DFT (r2SCAN) predicts that oxygen vacancy with incorporated hydrogen near the interface between amorphous Al<sub>2</sub>O<sub>3</sub> and the amorphous SiO<sub>2</sub> beneath it (z = 1.7 Å into amorphous SiO<sub>2</sub>, with z = 0 at interface 1) (remark: one site in one model; not checked against measurements) has an E<sub>reaction</sub> (passivation, H<sub>2</sub> reservoir) at E<sub>F</sub> = E<sub>midgap</sub> of amorphous Al<sub>2</sub>O<sub>3</sub>, negative for exothermic of -1.16 eV. hybrid DFT (HSE06) predicts that Al on Zn's site with added H near the interface of amorphous Al2O3 on ZnO(11-20) (2.3 Å into the ZnO from interface 1) (remark: one site in one model; not checked against measurements) has a passivation energy referenced to molecular H<sub>2</sub> (negative = exothermic, E<sub>F</sub> at mid-gap of ZnO) of -0.82 eV. HISS gives an O vacancy with added 2 H near the interface of GeO2 on Ge(001) (0.4 Å into the amorphous GeO2 from interface 1) (remark: one site in one model; not checked against measurements) a passivation energy relative to H<sub>2</sub> molecules (negative if exothermic) with the Fermi level at Ge midgap of -0.78 eV. DFT (r2SCAN) predicts that N on O's site with added H near the interface of amorphous Al2O3 on amorphous InGaZnO4 (0.6 Å into the amorphous InGaZnO4 from interface 2) (remark: one site in one model; includes a wider rearrangement of the stack; an unsure charge correction; its depth differs with its charge; not checked against measurements) has an E<sub>reaction</sub> (passivation, H<sub>2</sub> reservoir) at E<sub>F</sub> = E<sub>midgap</sub> of amorphous InGaZnO<sub>4</sub>, negative for exothermic of -1.62 eV. HISS predicts that an O vacancy with added 2 H near the interface of amorphous Al2O3 on SnO(001) (z = 1.1 Å into amorphous Al<sub>2</sub>O<sub>3</sub>, with z = 0 at interface 1) (remark: one site in one model; not checked against measurements) has a passivation energy referenced to molecular H<sub>2</sub> (negative = exothermic, E<sub>F</sub> at mid-gap of SnO) of -1.09 eV. hybrid DFT (HSE06) predicts that Al on Si's site with added H near the interface of SiO2 on the polar faces of 4H-SiC (5.9 Å into the 4H-SiC from interface 1, the Si face, (0001), of 4H-SiC against SiO2) (remark: one site in one model; not checked against measurements) has a passivation reaction energy referenced to H<sub>2</sub> molecules, with the Fermi level at midgap of 4H-SiC (negative = exothermic) of 1.06 eV. DFT (r2SCAN) predicts that V_O + 2 H near the a-HfO<sub>2</sub>/a-SiO<sub>2</sub> interface (z = 5.5 Å into amorphous HfO<sub>2</sub>, with z = 0 at interface 1) (remark: one site in one model; a lower structure may be missing; not checked against measurements) has an E<sub>reaction</sub> (passivation, H<sub>2</sub> reservoir) at E<sub>F</sub> = E<sub>midgap</sub> of amorphous HfO<sub>2</sub>, negative for exothermic of -1.04 eV. HISS predicts that carbon on the oxygen site with added hydrogen near the interface of a-HfO<sub>2</sub> on a-In<sub>3</sub>GaZn<sub>2</sub>O<sub>8</sub> (z = 6.4 Å into amorphous In<sub>3</sub>GaZn<sub>2</sub>O<sub>8</sub>, with z = 0 at interface 2) (remark: one site in one model; includes a wider rearrangement of the stack; the passivant doesn't stay bonded at the defect; not checked against measurements) has an E<sub>reaction</sub> (passivation, H<sub>2</sub> reservoir) at E<sub>F</sub> = E<sub>midgap</sub> of amorphous In<sub>3</sub>GaZn<sub>2</sub>O<sub>8</sub>, negative for exothermic of -2.34 eV. DFT (r2SCAN) gives P_Si + H near the Si<sub>2</sub>N<sub>2</sub>O/Si(001) interface (3.5 Å on the silicon side of interface no. 1) (remark: one site in one model; includes a wider rearrangement of the stack; an unsure charge correction; not checked against measurements) a passivation energy relative to H<sub>2</sub> molecules (negative if exothermic) with the Fermi level at Si midgap of -0.66 eV. DFT (r2SCAN) gives carbon on the oxygen site with added hydrogen near the interface of a-SiO<sub>2</sub> on a-InGaZnO<sub>4</sub> (z = 4.0 Å into amorphous InGaZnO<sub>4</sub>, with z = 0 at interface 1) (remark: one site in one model; includes a wider rearrangement of the stack; an unsure charge correction; the passivant doesn't stay bonded at the defect; not checked against measurements) an E<sub>reaction</sub> (passivation, H<sub>2</sub> reservoir) at E<sub>F</sub> = E<sub>midgap</sub> of amorphous InGaZnO<sub>4</sub>, negative for exothermic of -2.05 eV. HISS predicts that P on Si's site with added H near the interface of SiO2 on Si0.75Ge0.25(001) strained to Si (d<sub>int</sub> = 3.5 Å (in Si<sub>0.75</sub>Ge<sub>0.25</sub>, from interface #1)) (remark: one site in one model; the passivant doesn't stay bonded at the defect; not checked against measurements) has a passivation energy referenced to molecular H<sub>2</sub> (negative = exothermic, E<sub>F</sub> at mid-gap of Si<sub>0.75</sub>Ge<sub>0.25</sub>) of 0.92 eV. HISS predicts that Al on Ga's site with added H near the interface of amorphous Al2O3 on β-Ga2O3(-201) (depth 2.3 Å in β-Ga<sub>2</sub>O<sub>3</sub> (from interface 1)) (remark: one site in one model; its depth differs with its charge; not checked against measurements) has a passivation reaction energy (negative if exothermic) exchanging atoms with H2 molecules (Fermi level at mid-gap of β-Ga2O3) of -1.07 eV. HSE06+D3(BJ) predicts that an O dangling bond (backed by two Hf) with added H near the interface of amorphous HfO2 on monolayer MoS2 (1.2 Å into the amorphous HfO2 from interface 1) (remark: one site in one model; a lower structure may be missing; not checked against measurements) has a passivation reaction energy (negative if exothermic) exchanging atoms with H<sub>2</sub> molecules at a Fermi level at mid-gap of monolayer MoS<sub>2</sub> of -2.01 eV. HISS predicts that an O dangling bond (backed by two Al) with added H near the interface of amorphous Al2O3 on monolayer MoS2 (1.3 Å into the amorphous Al2O3 from interface 1) (remark: one site in one model; the defect moves or rebonds away from this site; a lower structure may be missing; not checked against measurements) has a passivation reaction energy (negative if exothermic) exchanging atoms with H<sub>2</sub> molecules at a Fermi level at mid-gap of monolayer MoS<sub>2</sub> of -2.30 eV. hybrid DFT (HSE06) predicts that an N vacancy with added 2 H near the interface of Si3N4 on the polar faces of GaN (1.4 Å into the amorphous Si3N4 from interface 2, the N face, (000-1), of GaN against Si3N4) (remark: one site in one model; the passivant doesn't stay bonded at the defect; not checked against measurements) has a passivation energy referenced to molecular H<sub>2</sub> (negative = exothermic, E<sub>F</sub> at mid-gap of GaN) of -1.69 eV. DFT (r2SCAN) gives an O vacancy plus H close to the interface between Al<sub>2</sub>O<sub>3</sub> and the (0001) face of GaN (Al<sub>2</sub>O<sub>3</sub>/GaN interface #1 (Ga-polar, (0001)), 1.1 Å on the amorphous Al<sub>2</sub>O<sub>3</sub> side) (remark: one site in one model; includes a wider rearrangement of the stack; a lower structure may be missing; not checked against measurements) a passivation energy referenced to molecular H<sub>2</sub> (negative = exothermic, E<sub>F</sub> at mid-gap of GaN) of -0.57 eV. hybrid DFT (HSE06) gives a Si vacancy with added 3 H near the interface of HfO2/SiO2 on Si(001) (3.0 Å into the silicon from its upper (001) interface with SiO<sub>2</sub> (interface 1)) (remark: one site in one model; a nearby site is lower; a lower state of another sort isn't counted; not checked against measurements) a passivation energy relative to H<sub>2</sub> molecules (negative if exothermic) with the Fermi level at Si midgap of -2.48 eV. DFT (r2SCAN) gives an O vacancy with added 2 H near the interface of amorphous Hf0.5Zr0.5O2 on amorphous SiO2 (1.2 Å into the amorphous Hf0.5Zr0.5O2 from interface 1) (remark: one site in one model; a nearby site is lower; a lower state of another sort isn't counted; a lower structure may be missing; not checked against measurements) an E<sub>reaction</sub> (passivation, H<sub>2</sub> reservoir) at E<sub>F</sub> = E<sub>midgap</sub> of amorphous Hf<sub>0.5</sub>Zr<sub>0.5</sub>O<sub>2</sub>, negative for exothermic of -0.50 eV. HISS gives N_Si + H near the Si<sub>3</sub>N<sub>4</sub>/Si(001) interface (4.3 Å on the silicon side of interface no. 1) (remark: one site in one model; the passivant doesn't stay bonded at the defect; not checked against measurements) a passivation energy relative to H<sub>2</sub> molecules (negative if exothermic) with the Fermi level at Si midgap of -0.22 eV. hybrid DFT (HSE06) gives a V_O–2H complex near the Al<sub>2</sub>O<sub>3</sub>/4H-SiC(0001) interface (0.8 Å into the a-Al<sub>2</sub>O<sub>3</sub> from interface 1, (0001) Si face of 4H-SiC in contact with Al<sub>2</sub>O<sub>3</sub>) (remark: one site in one model; includes a wider rearrangement of the stack; not checked against measurements) a passivation reaction energy referenced to H<sub>2</sub> molecules, with the Fermi level at midgap of 4H-SiC (negative = exothermic) of -0.50 eV. HISS gives an N vacancy with added H near the interface of h-BN on monolayer MoS2 (1.8 Å into the h-BN from interface 1) (remark: one site in one model; includes a wider rearrangement of the stack; not checked against measurements) a passivation reaction energy (negative if exothermic) exchanging atoms with H<sub>2</sub> molecules at a Fermi level at mid-gap of monolayer MoS<sub>2</sub> of 0.19 eV. hybrid DFT (HSE06) gives the hydrogen–oxygen-vacancy complex in the vicinity of the Si(001)–Si<sub>4</sub>O<sub>5</sub>N<sub>2</sub> interface (0.6 Å on the silicon side of interface no. 2) (remark: one site in one model; a nearby site is lower; a lower state of another sort isn't counted; not checked against measurements) a passivation energy relative to H<sub>2</sub> molecules (negative if exothermic) with the Fermi level at Si midgap of 0.48 eV. HISS predicts that an O dangling bond (backed by one Si) with added H near the interface of amorphous SiO2 on monolayer MoS2 (z = 0.5 Å into amorphous SiO<sub>2</sub>, with z = 0 at interface 1) (remark: one site in one model; includes a wider rearrangement of the stack; a lower structure may be missing; the same calculation in HSE06 missed its lab check) has a passivation reaction energy (negative if exothermic) exchanging atoms with H<sub>2</sub> molecules at a Fermi level at mid-gap of monolayer MoS<sub>2</sub> of -2.74 eV. hybrid DFT (HSE06) predicts that the oxygen vacancy with an added hydrogen atom near the interface of orthorhombic Hf<sub>0.5</sub>Zr<sub>0.5</sub>O<sub>2</sub>(100) deposited on amorphous Al<sub>2</sub>O<sub>3</sub> (z = 0.7 Å into amorphous Al<sub>2</sub>O<sub>3</sub>, with z = 0 at interface 1) (remark: one site in one model; a lower structure may be missing; the passivant doesn't stay bonded at the defect; its depth differs with its charge; not checked against measurements) has a reaction energy for defect passivation by H<sub>2</sub> molecules (negative for exothermic), Fermi level at gap centre of orthorhombic-phase Hf<sub>0.5</sub>Zr<sub>0.5</sub>O<sub>2</sub> of 0.08 eV.